Calculated properties

perovskite SrTiO3 with 1 La for Sr and 1 Al for Ti in 4 formula units, lowest arrangement found, (110) film at 0% biaxial strain, space group P1 by LDA (remark: not checked against measurements; for one orientation of the dopants) → strain energy relative to the stress-free cell 3.2 meV per formula unit, mean in-plane stress (positive if tensile) -0.9 GPa
ScAl3 [Pm-3m], unsupported (111) film with a thickness of 0.71 nm, made, 3 atomic layers thick, top surface covered by an ordered fluorine overlayer at 3.5 atoms nm⁻², T = 300 K, current ∥ [1-21] by r²SCAN (remark: not checked against measurements; for the clean film: very sensitive to the Fermi level) → ratio to the clean film's ballistic conductance (along the same crystal direction) 0.870
gas-phase dissociative ionization e⁻ + Se(OH)(OEt) → Se(OEt)⁺ + OH + 2 e⁻ by B2GP-PLYP-D3(BJ)//ωB97X-D3(BJ) (remark: not checked against measurements) → thermochemical threshold energy at 0 K 11.27 eV
Cl-terminated Si(001)-(2×1), reaction SiH2(g) + Cl* → SiH2Cl* (insertion in a surface bond) at a surface Ge atom next to Ge, lateral cell area of 2.36 nm² by r²SCAN+rVV10 (remark: not checked against measurements; a lower path may exist; a structure isn't fully relaxed) → transition-state energy (relative to the separated reactants) -1.86 eV
interstitial H in amorphous Ga-Zn-O with an Ga/Zn atomic ratio of 1/5, number of atoms: 150, sample index: 3 by HSE06 (remark: a learned potential made the glass; the activation energy is too high, to judge by measurements) → long-range migration barrier from the deepest site (charge +1) 1.01 eV
the gas-phase dissociation AgCl(CNMe)⁻ → AgCl⁻ + CNMe, CNMe: methyl isocyanide by ωB97M-V//ωB97X-D3(BJ) (remark: not checked against measurements) → dissociation energy at 0 K 0.69 eV
gaseous PEtCl2 by PBE0-D3(BJ) → dipole moment 2.31 D, HOMO energy -7.41 eV, calculated HOMO-LUMO gap 6.44 eV, zero-point energy 182.9 kJ/mol, standard entropy at 298 K 350 J/(mol K), harmonic wavenumber of the strongest infrared band 493 cm-1
COS adsorbed on the clean Si-Co-Si-terminated CoSi2(111) surface, non-dissociative adsorption, θ = 0.91 nm⁻² by vdW-DF2 (remark: not checked against measurements; at best metastable, as a reacted form is lower in r2SCAN+rVV10) → adsorption energy (negative if bound) -0.05 eV
ZrSi2 [Cmcm], Cl on Si's site, the 4c Si site whose nearest neighbor is Si at 2.60 Å by r²SCAN → relaxation volume (216-site supercell) 9.3 Å³, distance from the defect atom to the nearest Si atom 2.81 Å, Bader charge of the Cl defect atom -0.75 e
Si [Fd-3m], lead on a silicon site at a coherent twin boundary (CTB) on (111), defect charge of 0 by r²SCAN (VASP) → relaxation volume (far from the fault) 14.2 Å³
AlN, C_{i}, spin magnetic moments of 0 and 1 μB in charge states +4 and +3, respectively by DD-r²SCAN (remark: one charge is never the lowest (negative U); the same atoms are lower as another defect; an unsure charge correction) → transition level above valence band (+4/+3) 1.62 eV, transition level below conduction band (+4/+3) 5.03 eV
amorphous In-Ga-Zn oxide (In:Ga:Zn = 3:1:1), In atom (neighbours O at 2.09, 2.14, 2.16, 2.19 and 2.25 Å; nearest metal In at 3.24 Å; 4.52 Å from the defect) at an O vacancy (charge +1; the missing O was bonded to 1 In and 3 Zn; nearest metals In at 2.1 Å, Zn at 2.2 Å, Zn at 2.5 Å, Zn at 2.7 Å and Zn at 3.3 Å) by r²SCAN (remark: a learned potential made the glass; it may ionize in a larger cell; this form is never the stable one in HSE06) → net s spin on the atom (in its PAW sphere) 0.006 electrons, net p spin on the atom (in its PAW sphere) 0.000 electrons, net d spin on the atom (in its PAW sphere) 0.000 electrons